Simulation summary

Ru (0001), bare, MoOF4 adsorbed, 1.01 nm² supercell by r2SCAN+rVV10 (remark: the adsorbed molecule has a nearly broken bond) => minimum Mo(molecule)–Ru(surface) distance 2.58 Å, minimum F(molecule)–Ru(surface) distance 2.06 Å, minimum O(molecule)–Ru(surface) distance 2.11 Å, relative lengthening of the molecule's most elongated Mo-F bond upon adsorption 20 %, adsorbate net charge from Bader analysis -1.13 e